Calculated properties

[r2SCAN+rVV10] (2×1)-reconstructed Si0.5Ge0.5(100) surface with each dimer atom terminated by one hydrogen atom, etch step (*Si)SiH3 + *Ge-H → *Si + *Ge + SiH4(g) (SiH4 leaving, with a neighbour's H; once the site has reacted with 2 H2), Si–H = 1.48/1.48/1.49 Å and Si–Si = 2.35 Å at the reacting Si before scission of its 2.35 Å bond, 1.22 nm² supercell (remark: one random arrangement of the alloy): zero-point correction to the activation barrier = -0.07 eV
[r2SCAN+rVV10] fluorinated monoclinic ZrO2(-111), with 18.0 F per nm², etch step *ZrF5 + *O + HF(g) + HF(g) → *ZrF5-F + *O-H + HF(g) (HF splitting its H-F bond over ZrF5 and O, with a second HF as the proton's relay), cell area 1.33 nm² (remark: other bonds change too; the saddle covers only a later part of the step; the surface is metastable, as it has a lower form): change in zero-point energy from the adsorbed reactant to the transition state = -0.10 eV, ΔZPE (separated reactants → TS) = 0.05 eV
[r2SCAN+rVV10] clean Si(111)-2×2 with adatoms, reaction SiH2Cl2(g) → SiH2Cl* + Cl* (dissociative adsorption; SiH2Cl goes to the Si rest atom and Cl to the Si adatom) at an adatom and the nearest rest atom (bare Si and bare Si), 1.54 nm² cell: difference in zero-point energy between the transition state and the adsorbed state = -0.01 eV, ZPE(TS) − ZPE(separated reactants) = 0.00 eV, ZPE(adsorbed state before reaction) − ZPE(separated reactants) = 0.01 eV, difference in zero-point energy between the product and the separated reactants (product minus reactants) = 0.03 eV
[r2SCAN+rVV10] chlorinated monoclinic HfO2(-111) (2.3 terminal + 6.9 bridging Cl nm⁻²), etch step *HfCl3 + HF(g) → *HfCl3-F + H (on 1 O) (HF splitting its H-F bond), 1.31 nm² supercell (remark: includes the strain of a crowded layer): ZPVE correction to the activation barrier from the adsorbed state = -0.06 eV, ΔZPE of the transition state relative to the separated reactants = 0.00 eV, ZPE correction to E_ads before reaction = 0.06 eV, reaction ZPE change, ΔZPE_rxn (product minus separated reactants) = 0.10 eV
[r2SCAN+rVV10] Nb(110) with 0.8 Cl/nm² on the terrace, etch step *NbO + *Cl → NbOCl(g) (the Nb is an adatom, and takes Cl from the terrace), 1.23 nm² supercell (remark: the saddle may be that of another motion): ΔE_ZPE for the activation barrier = -0.01 eV
[r2SCAN+rVV10] α-cristobalite SiO2(101) with 4.9 single silanols per nm², reaction O-Hf(NEtMe)3* + H2O + H2O → O-Hf(NEtMe)2(OH)* + HNEtMe + H2O (co-reactant's ligand exchange; following O-H* + Hf(NEtMe)4 → O-Hf(NEtMe)3* + HNEtMe; the grafted Hf is bonded to one O and one OH of the surface), 1.63 nm² cell: difference in zero-point energy between the transition state and the adsorbed state = -0.12 eV, ZPE(TS) − ZPE(separated reactants) = 0.10 eV, zero-point correction to the co-adsorption energy of both molecules before reaction = 0.22 eV, ZPE correction to the reaction energy, separated reactants → separated products = 0.08 eV
[r2SCAN+rVV10] otherwise clean GaAs(110) surface, reaction CH3* + H* → CH4(g) (recombinative desorption) at two top atoms that surface each other across a trough (Ga-CH3 and As-H), 1.35 nm² supercell: zero-point vibrational energy correction to the barrier height = -0.07 eV, change in the reaction energy on including ZPE, with the products fully separated = 0.04 eV
[r2SCAN+rVV10] OH-terminated a-InGaZnO4, 6.9 OH/nm², etch step *In + *OH + HF(g) → *In-F + H2O(g) (HF turning OH into H2O, with its F going to In), 1.16 nm² supercell (remark: one patch of a glass that a learned potential made; the saddle covers only a later part of the step; the surface is metastable, as it has a lower form): ZPE correction to E_a, referenced to the start of the path = 0.01 eV, ΔZPE of the transition state relative to the separated reactants = 0.12 eV